Q: What does r2SCAN give for a defect pair of oxygen-site sulfur and silicon-site boron in low quartz (silica) (charge +2, C1 symmetry, local vibrational mode: the 2nd highest of 2, mainly a stretch of O-B) (remark: its lab check passed, but had no case like this; may lie within the host's longitudinal optical band)?
A: The change in harmonic wavenumber when the defect's boron-11 atom is replaced by boron-10 is 10.3 1/cm.

Task: estimate the r2SCAN result for C on O's site next to In on Hf's site in monoclinic HfO2 in P21/c (charge +3, at a 3-fold site of O, C1 symmetry, local vibrational mode: the highest of 3) (remark: its lab check passed, but had no case like this; the structure may be metastable in r2SCAN).
Answer: harmonic vibrational frequency shift on substituting ¹³C for the defect's ¹²C -29.1 1/cm and Δω_harm (¹⁶O → ¹⁸O at an O site 1.40 Å from the defect C) -9.3 1/cm

Q: What does r2SCAN give for a defect pair of a substitutional selenium dopant and a substitutional nitrogen dopant in diamond cubic silicon in Fd-3m (charge +1, C3v symmetry, local vibrational mode: the only one, 2-fold degenerate)?
A: The isotopic shift in harmonic frequency on replacing the defect's ¹⁴N with ¹⁵N is -17.8 1/cm.

Q: What does r2SCAN give for a defect pair of a hydrogen interstitial and silicon on the carbon site in 4H-silicon carbide in P63mc (4H polytype, charge -1, Cs symmetry, local vibrational mode: the 3rd highest of 3)?
A: The change in harmonic wavenumber upon deuteration at the defect's H site is -346.1 1/cm and the harmonic isotopic frequency ratio ω_H/ωD (D substituted for the H atom of the defect) is 1.345.